Calculated properties

compound	space group	case	method	result
monoclinic Mg3CrTi2N6	P2/c	double counting: fixed, bands: r2scan, kelvin: 600	r²SCAN+DMFT at 600 K with a fixed double counting, paramagnetic	paramagnet's gap by DMFT 0.0 eV; paramagnet's largest lasting local moment along one axis by DMFT 1.54 μB; largest instantaneous local moment along one axis by DMFT 2.32 μB
Sr7Fe2Al2Ti4As2O17	I4/mmm	u: 7.2, double counting: fixed, bands: pbesol, kelvin: 600	PBEsol+DMFT at 600 K with U = 7.2 eV and a fixed double counting, paramagnetic	paramagnet's gap by DMFT 0.0 eV; mass enhancement by DMFT 3.06; electronic heat capacity coefficient γ by DMFT, per formula unit 26.5 mJ/(mol K²); paramagnet's largest lasting local moment along one axis by DMFT 1.29 μB; largest instantaneous local moment along one axis by DMFT 2.17 μB
orthorhombic V2Mn2Fe2Si5	Ibam	double counting: fixed, kelvin: 600	PBEsol+DMFT at 600 K with a fixed double counting, paramagnetic	paramagnet's gap by DMFT 0.0 eV; mass enhancement by DMFT 1.80; electronic heat capacity coefficient γ by DMFT, per formula unit 64.8 mJ/(mol K²); paramagnet's largest lasting local moment along one axis by DMFT 0.67 μB; largest instantaneous local moment along one axis by DMFT 1.99 μB
Ti7CrAl24	P4/mmm	double counting: fixed, bands: pbesol, kelvin: 600	PBEsol+DMFT at 600 K with a fixed double counting, paramagnetic	paramagnet's gap by DMFT 0.0 eV; mass enhancement by DMFT 1.27; electronic heat capacity coefficient γ by DMFT, per formula unit 41.1 mJ/(mol K²); lasting local moment by DMFT 0.91 μB; instantaneous local moment by DMFT 2.29 μB
tetragonal Co5SiB2	I4/mcm	double counting: fixed, bands: r2scan, kelvin: 600	r²SCAN+DMFT at 600 K with a fixed double counting, paramagnetic	paramagnet's gap by DMFT 0.0 eV; paramagnet's largest lasting local moment along one axis by DMFT 0.33 μB; largest instantaneous local moment along one axis by DMFT 1.42 μB
cubic Nb8Fe7IrSb8	F-43m	double counting: fixed, bands: pbesol, kelvin: 600	PBEsol+DMFT at 600 K with a fixed double counting, paramagnetic	paramagnet's gap by DMFT 0.0 eV; mass enhancement by DMFT 1.11; electronic heat capacity coefficient γ by DMFT, per formula unit 15.0 mJ/(mol K²); lasting local moment by DMFT 0.08 μB; largest instantaneous local moment along one axis by DMFT 1.68 μB
Pd3Ge2	Cmcm	-	r²SCAN+DMFT at 600 K with a fixed double counting, paramagnetic	paramagnet's gap by DMFT 0.0 eV; mass enhancement by DMFT 1.02; electronic heat capacity coefficient γ by DMFT, per formula unit 3.1 mJ/(mol K²); largest instantaneous local moment along one axis by DMFT 0.75 μB; paramagnet's largest lasting local moment along one axis by DMFT 0.02 μB
trigonal FeRhAl2	P-3m1	-	r²SCAN+DMFT at 600 K with a fixed double counting, paramagnetic	paramagnet's gap by DMFT 0.0 eV; largest instantaneous local moment along one axis by DMFT 2.22 μB; paramagnet's largest lasting local moment along one axis by DMFT 1.60 μB
tetragonal ZrRh4In3	I4/mmm	-	r²SCAN+DMFT at 600 K with a fixed double counting, paramagnetic	paramagnet's gap by DMFT 0.0 eV; mass enhancement by DMFT 1.09; largest instantaneous local moment along one axis by DMFT 1.16 μB; paramagnet's largest lasting local moment along one axis by DMFT 0.03 μB
tetragonal Co4Ni3Pd	P4/mmm	double counting: fixed, bands: r2scan, kelvin: 600	r²SCAN+DMFT at 600 K with a fixed double counting, paramagnetic	paramagnet's gap by DMFT 0.0 eV; paramagnet's largest lasting local moment along one axis by DMFT 1.00 μB; largest instantaneous local moment along one axis by DMFT 1.65 μB
orthorhombic La2MnCo17Ge4Si4	Fmmm	double counting: fixed, bands: pbesol, kelvin: 600	PBEsol+DMFT at 600 K with a fixed double counting, paramagnetic	paramagnet's gap by DMFT 0.0 eV; lasting local moment by DMFT 2.13 μB; instantaneous local moment by DMFT 2.75 μB
hexagonal Hf2Zr2Mo3Mn5	P-6m2	double counting: fixed, kelvin: 600	PBEsol+DMFT at 600 K with a fixed double counting, paramagnetic	paramagnet's gap by DMFT 0.0 eV; mass enhancement by DMFT 2.90; electronic heat capacity coefficient γ by DMFT, per formula unit 153.6 mJ/(mol K²); lasting local moment by DMFT 1.90 μB; instantaneous local moment by DMFT 2.76 μB
cubic ordered MnHg0.5Cd0.5	Fm-3m	double counting: fixed, bands: r2scan, kelvin: 600	r²SCAN+DMFT at 600 K with a fixed double counting, paramagnetic	paramagnet's gap by DMFT 0.0 eV; paramagnet's largest lasting local moment along one axis by DMFT 3.55 μB; largest instantaneous local moment along one axis by DMFT 3.66 μB
MnNbMo6S16	P-6m2	double counting: fixed, bands: r2scan, kelvin: 600	r²SCAN+DMFT at 600 K with a fixed double counting, paramagnetic	paramagnet's gap by DMFT 0.0 eV
orthorhombic Co5Ni2In11	F222	double counting: fixed, bands: pbesol, kelvin: 600	PBEsol+DMFT at 600 K with a fixed double counting, paramagnetic	paramagnet's gap by DMFT 0.0 eV; mass enhancement by DMFT 2.12; electronic heat capacity coefficient γ by DMFT, per formula unit 110.2 mJ/(mol K²); paramagnet's largest lasting local moment along one axis by DMFT 0.93 μB; largest instantaneous local moment along one axis by DMFT 1.61 μB
trigonal ZrTi3Mn6Si2	P3m1	double counting: fixed, bands: pbesol, kelvin: 600	PBEsol+DMFT at 600 K with a fixed double counting, paramagnetic	paramagnet's gap by DMFT 0.0 eV; mass enhancement by DMFT 1.99; electronic heat capacity coefficient γ by DMFT, per formula unit 62.1 mJ/(mol K²); paramagnet's largest lasting local moment along one axis by DMFT 0.98 μB; largest instantaneous local moment along one axis by DMFT 2.26 μB
tetragonal Ta3Mn3C	P4/mmm	-	PBEsol+DMFT at 600 K with a fixed double counting, paramagnetic	paramagnet's gap by DMFT 0.0 eV; mass enhancement by DMFT 1.43; electronic heat capacity coefficient γ by DMFT, per formula unit 18.8 mJ/(mol K²); instantaneous local moment by DMFT 1.94 μB; lasting local moment by DMFT 0.49 μB
monoclinic La2FeTiSiN3	P2_1/m	double counting: fixed, bands: pbesol, kelvin: 600	PBEsol+DMFT at 600 K with a fixed double counting, paramagnetic	paramagnet's gap by DMFT 0.0 eV; mass enhancement by DMFT 2.34; electronic heat capacity coefficient γ by DMFT, per formula unit 23.1 mJ/(mol K²); paramagnet's largest lasting local moment along one axis by DMFT 1.11 μB; largest instantaneous local moment along one axis by DMFT 2.01 μB
hexagonal Ti6Cr6SnGe5	P-6	-	PBEsol+DMFT at 600 K with a fixed double counting, paramagnetic	paramagnet's gap by DMFT 0.0 eV; instantaneous local moment by DMFT 2.86 μB; lasting local moment by DMFT 2.12 μB
tetragonal NiPd6Sn	P4/mmm	double counting: fixed, bands: r2scan, kelvin: 600	r²SCAN+DMFT at 600 K with a fixed double counting, paramagnetic	paramagnet's gap by DMFT 0.0 eV; paramagnet's largest lasting local moment along one axis by DMFT 0.70 μB; largest instantaneous local moment along one axis by DMFT 1.05 μB
hexagonal TiMn2	P6_3/mmc	double counting: fixed, bands: pbesol, kelvin: 600	PBEsol+DMFT at 600 K with a fixed double counting, paramagnetic	paramagnet's gap by DMFT 0.0 eV; mass enhancement by DMFT 1.94; electronic heat capacity coefficient γ by DMFT, per formula unit 25.3 mJ/(mol K²); paramagnet's largest lasting local moment along one axis by DMFT 1.02 μB; largest instantaneous local moment along one axis by DMFT 2.34 μB
orthorhombic Fe6CoRh5	Immm	double counting: fixed, bands: r2scan, kelvin: 600	r²SCAN+DMFT at 600 K with a fixed double counting, paramagnetic	paramagnet's gap by DMFT 0.0 eV; paramagnet's largest lasting local moment along one axis by DMFT 2.73 μB; largest instantaneous local moment along one axis by DMFT 2.91 μB
L21 Co2ZnGe	-	double counting: fixed, bands: r2scan, kelvin: 600	r²SCAN+DMFT at 600 K with a fixed double counting, paramagnetic	paramagnet's gap by DMFT 0.0 eV; mass enhancement by DMFT 1.49; electronic heat capacity coefficient γ by DMFT, per formula unit 7.5 mJ/(mol K²); paramagnet's largest lasting local moment along one axis by DMFT 0.20 μB; largest instantaneous local moment along one axis by DMFT 1.33 μB
trigonal Ti3Nb5S12	P321	double counting: fixed, bands: pbesol, kelvin: 600	PBEsol+DMFT at 600 K with a fixed double counting, paramagnetic	paramagnet's gap by DMFT 0.0 eV; mass enhancement by DMFT 2.42; electronic heat capacity coefficient γ by DMFT, per formula unit 136.8 mJ/(mol K²); paramagnet's largest lasting local moment along one axis by DMFT 0.79 μB; largest instantaneous local moment along one axis by DMFT 1.67 μB